compound & space group & measured & method & remark & formation energy [eV per atom] \\
\hline
Pd₇Ag & Fm-3m, No. 225 & - & PET-OMAD-S (machine-learned potential) & - & 0.00 \\
MgZn₆S₆Se & R3m, No. 160 & - & DFT (PBEsol) & - & -0.87 \\
Ga₅Sb₃N₅As₃ & Pm, No. 6 & - & hybrid DFT (HSE06) & doubtful: it includes the strain energy of another functional's geometry & 0.28 \\
Ag₅F₄Cl & I4/m, No. 87 & - & MS0 & doubtful: it includes the strain energy of another functional's geometry & -0.80 \\
SrCaCo4C4 & I422 & - & r²SCAN+rVV10 & - & 0.20 \\
YbNiIn₅ & P4/mmm, No. 123 & - & DFT (PBEsol) & - & -0.34 \\
UNiGa5 & P4/mmm & - & DFT (r2SCAN) & not the ground state; doubtful & -0.40 \\
Sr2Li2TiSe5 & C2/m & - & DFT (r2SCAN) & - & -1.72 \\
Ti₃NbN & Pm-3m, No. 221 & - & revTPSS & - & -0.76 \\
Zr4Cu3Ni5Sn4 & P-43m & - & optB88-vdW & doubtful: it includes the strain energy of another functional's geometry & -0.41 \\
NiTa₂Cl₁₂ & P-1, No. 2 & - & DFT (r2SCAN) & doubtful: it includes the strain energy of another functional's geometry & -1.44 \\
Hg₄SnSe₂Te₃ & R-3m, No. 166 & - & WC & doubtful: it includes the strain energy of another functional's geometry & -0.24 \\
AgSbSe₂ & R-3m, No. 166 & AgSbSe2 (Fm-3m): formation enthalpy -91 kJ/mol, or -0.236 eV/atom (298 K, EMF) & DFT (PBEsol) & - & -0.19 \\
Nb4W2Si3Ge & Cm & - & DFT (PBEsol) & - & -0.49 \\
Hg₆S₅Te & R3, No. 146 & - & WC & - & -0.27 \\
Pd3P2O8 & P-1 & - & DFT (LDA) & doubtful: it includes the strain energy of another functional's geometry & -1.57 \\
InCdBi & Pnma, No. 62 & - & DFT (PBEsol) & - & 0.06 \\
SrZrSeO6 & P312 & - & hybrid DFT (HSE06) & - & -2.19 \\
C₂F₆Se & P2₁/m, No. 11 & - & SevenNet-0 (machine-learned potential) & doubtful: it includes the strain energy of another functional's geometry & -1.18 \\
Al₄BN₄Sb & R3m, No. 160 & - & DFT (PBEsol) & - & -0.84 \\
Rb₂CaF₂I₂ & I4/mmm, No. 139 & - & PET-MAD-S 1.6 (machine-learned potential) & - & -2.73 \\
YAlN₂ & C2/m, No. 12 & - & WC & doubtful: it includes the strain energy of another functional's geometry & -1.59 \\
Zr₂Sn & P4/nmm, No. 129 & - & PBEsol+SOC & doubtful: it includes the strain energy of another functional's geometry & -0.51 \\
LiIn3P2Te2 & P-4m2 & - & DFT (r2SCAN) & - & -0.56 \\
Mg2MoInO6 & R3 & - & hybrid DFT (HSE06) & - & -2.18 \\
Ta7Pd6 & R-3m & - & DFT (LDA) & doubtful: it includes the strain energy of another functional's geometry & -0.21 \\
PtNi₃Ge₂ & P3m1, No. 156 & - & DFT (r2SCAN) & doubtful: it includes the strain energy of another functional's geometry & -0.25 \\
SnSe & R-3m, No. 166 & SnSe (SOL-B): formation enthalpy -22.6 kcal/mol (298 K) & SCAN & doubtful: it includes the strain energy of another functional's geometry & -0.37 \\
InAl₇As₇Sb & Cm, No. 8 & - & DFT (r2SCAN) & - & -0.55 \\
La₄Ag₂MgGa & R-3m, No. 166 & - & DFT (r2SCAN) & - & -0.32 \\
RuPd₃Ir₂Si₃ & Imm2, No. 44 & - & hybrid DFT (HSE06) & doubtful: it includes the strain energy of another functional's geometry & -0.63 \\
Cd2WMoN4 & P-6m2 & - & SevenNet-0 (machine-learned potential) & doubtful: it relaxed to a cell whose proportions differ from the given one's by over 8% & 0.02 \\